Simulation summary

homoepitaxial Ru adatom at the A step of Ru(0001) (square microfacet, Sn in every third edge site) / DFT-PBEsol (remark: the adatom is metastable, as it's lower once it enters or rearranges the surface; functionals disagree on its spin; the added element's arrangement is assumed) / adatom energy at the step bottom relative to the terrace -1.253 eV
isolated Ir adatom at a close-packed step edge of Rh(100) / r2SCAN+rVV10 (remark: the program warned about an electronic state; the slab's magnetism may be an artefact) / adatom energy at the step bottom relative to the terrace -0.423 eV
a single Mo adatom at a B step (with a triangular microfacet) of Cu(111) / DFT-PBEsol (remark: the adatom is metastable, as it's lower once it enters or rearranges the surface) / adatom energy at the step bottom relative to the terrace -1.000 eV
Ir/Ir(111), single adatom at an A-type step with alternating Ir and Co edge atoms / RPBE (remark: the adatom is metastable, as it's lower once it enters or rearranges the surface; the added element's arrangement is assumed) / adatom energy at the step bottom relative to the terrace -1.245 eV